Calculations on SnGeSc4Se8 (R3m) with DFT-PBEsol yield a density of 4.603 g/cm³, a mean distance to the nearest neighbour of 2.610 Å, a lattice constant a of 7.804 Å, a lattice constant c of 20.58 Å and a mean distance from the Sc site to its first shell of neighbours of 2.675 Å.
Calculations on orthorhombic SnNbMo2S8 (Amm2, No. 38) with DFT (LDA) yield a density of states within about 0.4 eV of the Fermi level of 0.470 states/eV per atom.